formula	system	method	remark	result
the gas-phase reaction CoCp(cod) → Co(cod) + Cp	cod: 1,5-cyclooctadiene	r2SCAN-D4//PBE0-D3(BJ)	not checked against measurements	bond dissociation enthalpy at 298 K 395.7 kJ/mol
gas-phase reaction Cr(CO)3 → Cr(CO)2 + CO	-	ωB97M(2)//PBE0-D3(BJ)	this method missed its lab check; a ground state's spin is unsure	bond dissociation enthalpy at 298 K 144.4 kJ/mol
gas-phase reaction TiMe(OMe)3 → TiMe(OMe)2 + OMe	-	CCSD(T)//PBE0-D3(BJ)	not checked against measurements	bond dissociation enthalpy at 298 K 433.6 kJ/mol
gas-phase reaction AlH2Et → AlHEt + H	-	PBE0-D3(BJ)	not checked against measurements	bond dissociation enthalpy at 298 K 332.6 kJ/mol; ΔrS(298 K, 1 bar) 113 J/(mol K)
gas-phase reaction GaH(NMe2)2 → Ga(NMe2)2 + H	-	ωB97M-V//PBE0-D3(BJ)	not checked against measurements	bond dissociation enthalpy at 298 K 345.4 kJ/mol; Δ_rG (298 K, 1 bar) 310 kJ/mol; Δ_rG (500 K, 1 bar) 285 kJ/mol; Δ_rG (700 K, 1 bar) 260 kJ/mol
gas-phase reaction NCl3 → NCl2 + Cl	-	ωB97M(2)//PBE0-D3(BJ)	not checked against measurements	bond dissociation enthalpy at 298 K 146.4 kJ/mol
gas-phase reaction OsO → Os + O	-	ωB97M-V//PBE0-D3(BJ)	not checked against measurements; unsure, as CCSD(T) disagrees; spin-orbit coupling is treated only roughly; a ground state's spin is unsure	bond dissociation enthalpy at 298 K 465.5 kJ/mol; Δ_rG (298 K, 1 bar) 432 kJ/mol; Δ_rG (500 K, 1 bar) 409 kJ/mol; Δ_rG (700 K, 1 bar) 386 kJ/mol
gas-phase reaction InCl2I → InClI + Cl	-	ωB97M(2)//PBE0-D3(BJ)	not checked against measurements	bond dissociation enthalpy at 298 K 357.5 kJ/mol
gas-phase reaction InMe3(PMe3) → InMe3 + PMe3	-	r2SCAN-D4//PBE0-D3(BJ)	this method missed its lab check	bond dissociation enthalpy at 298 K 71.1 kJ/mol
gas-phase reaction Hf(OMe)4(PH3) → Hf(OMe)4 + PH3	-	r2SCAN-D4//PBE0-D3(BJ)	not checked against measurements	bond dissociation enthalpy at 298 K 13.4 kJ/mol
gas-phase reaction Mg(acnac)2 → Mg(acnac) + acnac	acnac: 4-methylamino-3-penten-2-onato	PBE0-D3(BJ)	not checked against measurements	bond dissociation enthalpy at 298 K 474.6 kJ/mol; ΔrS(298 K, 1 bar) 211 J/(mol K)
gas-phase reaction GeMe3(OtBu) → GeMe2(OtBu) + Me	-	ωB97M-V//PBE0-D3(BJ)	-	bond dissociation enthalpy at 298 K 332.3 kJ/mol; Δ_rG (298 K, 1 bar) 282 kJ/mol; Δ_rG (500 K, 1 bar) 248 kJ/mol; Δ_rG (700 K, 1 bar) 215 kJ/mol